{"formula": "O vacancy near the amorphous Al2O3/amorphous SiO2 interface", "case": "5.2 Å into the amorphous Al2O3 from interface 1, total charge 0, reaction: among the atoms of the O vacancy + H2, a step that breaks Al-O, Al-H, Al-H, Al-O, Al-H and Al-O and forms Al-O, Al-O, Al-O and Al-H", "xc": "HISS", "remark": "one path at one site in one model; a more direct path may be much lower; the products have a lower arrangement; the end differs between HSE06 and r2SCAN; not checked against measurements", "energy of the transition state relative to the final state [eV]": 0.39}
{"formula": "reaction [WO3(OH)]⁻ + C4H6O5 ⇌ [WO2(C4H4O5)(OH)]⁻ + H2O in aqueous solution", "case": "ligand, in any protonation state: L-malate", "xc": "LC-ωPBE-D3(BJ)/SMD//B3LYP-D4 with no outer waters", "remark": "not checked against measurements, and ωB97M-V/SMD's mean absolute error on binding constants is 9.3 log units", "log K at 25 °C": 8.5}
{"formula": "rhodium", "sg": "Fm-3m", "case": "C-H pair (interstitial C and interstitial H), 108-site supercell", "xc": "RPBE on rescaled r2SCAN geometries", "remark": "not checked against measurements", "binding energy of the lowest-energy configuration found (positive = attractive) [eV]": -0.011}
{"formula": "bond-switch-generated a-SiO2 of normal density", "case": "one Xe atom, at one cell's bottleneck, in a ring of 7 Si and 7 O atoms, centred 2.25 Å from the nearest atom of the undisturbed glass, closest contact Xe to O 2.77 Å", "xc": "rev-vdW-DF2 on r2SCAN+rVV10 geometries", "remark": "not checked against measurements; the glass is a bond-switching model", "permeation activation energy E_P (maximum along the most favorable pathway through the glass, measured from the free gas) [eV]": 2.52, "diffusion activation energy E_D (maximum along the most favourable pathway through the glass, measured from the most stable site) [eV]": 2.39}
{"formula": "dissociation of adsorbed CH3O into adsorbed HCHO and H on the Si/Ti-terminated Ti5Si3(0001) surface", "xc": "rev-vdW-DF2", "remark": "the program warned about an electronic state", "r(C···H) of the scissile bond in the transition structure [angstrom]": 1.62, "transition-state imaginary-mode wavenumber with immobile slab atoms, sign dropped [cm-1]": 837, "Bader charge on the adsorbate in the transition state (net) [e]": -1.16, "change in forward activation energy on including zero-point energy [eV]": -0.16}
{"formula": "vitreous La2Si2O7", "case": "one H2O molecule, at one cell's bottleneck, in a ring of 3 La, 1 Si and 4 O atoms, centred 1.66 Å from the nearest atom of the undisturbed glass, closest contact H to O 1.40 Å", "xc": "PBE0-D3(BJ) on r2SCAN+rVV10 geometries", "remark": "not checked against measurements; a learned potential made the glass; bonds of the glass change; for the intact gas, which may also react with the glass; a lower site may be missing", "diffusion activation energy E_D (maximum along the most favourable pathway through the glass, measured from the most stable site) [eV]": 1.74}
{"formula": "MoBr2 on a tetragonal MoSi2(110) surface terminated by both Mo and Si atoms", "xc": "r2SCAN+rVV10//rev-vdW-DF2", "remark": "the same calculation in rev-vdW-DF2 missed its lab check", "formation energy relative to Mo(s), HBr(g) and H2(g) [eV]": -2.74}
{"formula": "gaseous MnH(CO)5", "case": "name: pentacarbonylhydridomanganese", "xc": "binary-encounter-Bethe (BEB) theory on Hartree-Fock orbitals with an ωB97M-V threshold", "remark": "not checked against measurements; its ionization threshold is unsure", "k_iz (Maxwellian, T_e = 2 eV) [m³/s]": 3.8e-16, "k_iz (Maxwellian, T_e = 3 eV) [m³/s]": 2.6e-15}
{"formula": "aluminum nitride", "sg": "P63mc", "case": "ordered alloy with C on 1 of 8 Al sites, wurtzite structure, neutral Al7CN8 cell of symmetry Cm, in shear on (10-10) along [-12-10], other stresses relaxed", "xc": "r²SCAN", "remark": "the cell distorts with no load, and only one orientation of that was followed", "ΔV/V_0 at shear strain γ = 19% [%]": -1.3, "ΔV/V_0 at shear strain γ = 21% [%]": -1.8, "ΔV/V_0 at shear strain γ = 24.5% [%]": -4.4}
{"formula": "rock salt ZnO with Li on 4.17% of the cation sites and Sc on 4.17% of the cation sites", "case": "stress-free, one quasi-random Zn44Li2Sc2O48 cell", "xc": "PBEsol", "remark": "not checked against measurements", "a-axis lattice constant [angstrom]": 4.268}
{"formula": "hydroxylated m-ZrO2(001) (7.5 bridging OH/nm²) after adsorption of 7.5 HCl/nm²", "case": "removal of one surface atom as ZrCl4(g), 1.07 nm² cell", "xc": "HSE06//r2SCAN+rVV10", "remark": "not checked against measurements; a rebuilt layer, which a real surface needn't reach; an upper bound", "removal energy of the most easily removed site found, with surface species providing any ligands [eV]": 1.60}
{"formula": "an O vacancy with added 2 H near the interface of HfSiO4 on Si(001)", "case": "0.4 Å into the amorphous HfSiO4 from interface 1, the upper (001) face of Si against HfSiO4", "xc": "HSE06", "remark": "one site in one model; one charge is only metastable; the passivant doesn't stay bonded at the defect; this method missed its lab check", "energy of the +1/0 charge transition level above the valence-band maximum of silicon [eV]": -0.22}
{"formula": "m-hafnium oxide", "case": "Sc_{Hf}–N_{O} complex, in its lowest form at each charge", "xc": "HSE06", "remark": "the supercell may bias an open shell's anisotropy; not checked against measurements", "min eig(P_ij), elastic dipole tensor, q = +1, E_F − E_VBM = 0 (positive for expansion) [eV]": -0.9, "intermediate principal value of the force dipole tensor (elastic dipole, positive for dilation of the crystal) in the +1 charge state, E_F at the valence band top [eV]": 1.0, "most positive principal value of the elastic dipole tensor for charge state +1, Fermi level pinned at the VBM (positive for an expansive defect) [eV]": 7.0}
{"formula": "reaction Al(hfac)I* → AlI* + hfac* on Al/Cu-terminated η2-CuAl(001) (axes b < c < a)", "case": "hfac: hexafluoroacetylacetonate", "xc": "harmonic transition-state theory on r2SCAN+rVV10//rev-vdW-DF2", "remark": "the same calculation in rev-vdW-DF2 missed its lab check on barriers; the barrier may be too low, as DFT didn't follow the whole path", "decadic logarithm of the forward rate coefficient in s⁻¹ at 200 °C": -7.3, "decadic logarithm of the forward rate coefficient in s⁻¹ at 300 °C": -3.6, "decadic logarithm of the forward rate coefficient in s⁻¹ at 400 °C": -1.1, "log10 of the reverse rate constant in s⁻¹ at 300 °C, per site at unit coverages": 5.9}
{"formula": "non-polar orthorhombic (Pbcn) HfO2 with La on 3.12% of the cation sites and H on 1.56% of the anion sites", "case": "stress-free, one quasi-random Hf31LaO63H cell", "xc": "LDA", "remark": "not checked against measurements", "shortest pseudocubic lattice parameter [angstrom]": 4.917, "intermediate pseudocubic lattice parameter [angstrom]": 5.146, "pseudocubic long-axis length [angstrom]": 5.614}
{"formula": "Al(CH3CH(CH2)CH3)2(Me-amd) adsorbed on Al/Cu-terminated θ-CuAl2(101)", "case": "Me-amd: N,N'-dimethylacetamidinate", "xc": "r2SCAN+rVV10//rev-vdW-DF2", "remark": "the same calculation in rev-vdW-DF2 missed its lab check on binding energies", "ΔG of adsorption at 200 °C and a pressure of 10 Pa, harmonic adsorbate model [eV]": -0.18, "ΔG of adsorption at 300 °C and a pressure of 10 Pa, harmonic adsorbate model [eV]": 0.14, "ΔG of adsorption at 400 °C and a pressure of 10 Pa, harmonic adsorbate model [eV]": 0.47}
{"formula": "Ta(CH3OH)(CH3O)4N* on the N-terminated ε-TaN(10-11) surface", "xc": "optB88-vdW//rev-vdW-DF2", "remark": "the same calculation in rev-vdW-DF2 missed its lab check; some starts fell apart, so it may be short-lived", "E_form (ref. Ta(s), CH4(g), H2O(g), NH3(g), H2(g)) [eV]": -3.40}
{"formula": "amorphous phase of In-Ga-Zn-O with 2:1:2 cation stoichiometry", "case": "14 Ga atoms, defect-free, quenched sample 6", "xc": "r²SCAN", "remark": "not checked against measurements; a learned potential made the glass", "SD over atoms of the Ga 1s chemical shift (initial state) [eV]": 0.27, "minimum initial-state Ga 1s binding energy shift relative to the mean [eV]": -0.62, "maximum initial-state Ga 1s CLS (site BE minus the atoms' mean BE) [eV]": 0.40}
{"formula": "bare Cu(111)", "case": "surface Cu atom (bonded to 9 Cu, and to O of the adsorbate; 0.1 Å above the adsorbate-free surface's top heavy atom; one of 2 alike) beside intact adsorbed SiMe(OMe)3, coverage 1.14 per nm²", "xc": "RPBE ΔSCF on r2SCAN+rVV10 geometries", "remark": "its lab check passed, but had no case like this", "Cu 2p3/2 binding energy (referenced to the Fermi level, calibrated to one measured line) [eV]": 932.47, "Cu 2p3/2 core-level shift with respect to the substrate line [eV]": -0.35}
{"formula": "wurtzite gallium nitride", "sg": "P63mc", "case": "Mn_{Ga}–B_{Ga} complex, charge +2, spin 1, about Cs symmetry, nucleus: Ga with 4 N at 1.93 to 2.01 Å, 3.18 Å from the atom with the most spin, mean of 2 alike", "xc": "r2SCAN on HSE06 geometries", "remark": "the isotropic part lacks core polarization; in a test radical the isotropic part was over 25% off the all-electron value", "Fermi contact term for ⁶⁹Ga [MHz]": 30.3, "anisotropic part (A∥ − a_iso)/2 of the ⁶⁹Ga hyperfine interaction [MHz]": 2.40}
{"formula": "the reaction SiH2I2* → SiH2I* + I* on Si-terminated IrSi(011) (axes b < a < c) precovered with 4.4 PF3 per nm²", "case": "1.57 nm² cell", "xc": "harmonic transition-state theory on r2SCAN+rVV10//rev-vdW-DF2", "remark": "the same calculation in rev-vdW-DF2 missed its lab check on clean surfaces' barriers", "decadic logarithm of the forward rate coefficient in s⁻¹ at 200 °C": -0.7, "decadic logarithm of the forward rate coefficient in s⁻¹ at 300 °C": 1.4, "decadic logarithm of the forward rate coefficient in s⁻¹ at 400 °C": 2.9, "log10 of the reactive sticking coefficient at 300 °C, neglecting site blocking by the layer": -12.2}
{"formula": "amorphous phase of In-Ga-Zn-O with 2:3:1 cation stoichiometry", "case": "O atom (bonded to 2 Ga and 1 Zn; to 1 In, 1 Ga and 1 Zn without the defect; 3.40 Å from the defect) at an O vacancy with one H 3.9 Å away (charge -1; as H on metal; the missing O was bonded to 1 In, 2 Ga and 1 Zn; the metals nearest to the vacant site are Zn at 1.5 Å, Ga at 1.8 Å, Ga at 2.1 Å, Zn at 2.6 Å and In at 3.6 Å)", "xc": "HSE06 on r2SCAN geometries", "remark": "such values missed their lab check; a learned potential made the glass; metals trap two of the electrons, and in HSE06 such forms are almost never as stable as charge +1", "oxygen-17 quadrupolar coupling C_Q [MHz]": 5.18}
{"formula": "amorphous phase of In-Ga-Zn-O with 4:1:1 cation stoichiometry", "case": "O atom (neighbours Ga at 1.88 Å (which has 4 O), Ga at 1.98 Å (4 O), Zn at 2.10 Å (4 O), In at 2.18 Å (5 O); 2.41 Å from the defect) at an O vacancy holding one H (charge +1; as H on metal; the missing O was bonded to 2 In, 1 Ga and 1 Zn; nearest metals Ga at 1.6 Å, Zn at 2.1 Å, In at 2.4 Å, In at 2.5 Å and Ga at 3.2 Å)", "xc": "r²SCAN", "remark": "such values missed their lab check; a learned potential made the glass", "oxygen-17 quadrupolar coupling C_Q [MHz]": 1.85, "asymmetry parameter of the nuclear quadrupole interaction": 0.50}
{"formula": "Ta2N", "sg": "P-3m1", "case": "free-standing 2.94 nm thick (0001) film, 18 atomic layers, both faces Ta-terminated and cut 1.26 Å above the next N layer, 300 K, current along [1-100]", "xc": "PBEsol + non-self-consistent spin-orbit coupling on rescaled r2SCAN geometries", "remark": "not checked against measurements", "ballistic conductance per unit width [G₀/nm]": 20.0, "ballistic conductance normalised to cross-sectional area [×10¹⁵ S/m²]": 0.529, "ballistic conductance per unit area normalised by its bulk value": 0.802, "σ/σ_bulk in the constant relaxation time approximation with τ = τ_bulk": 0.607}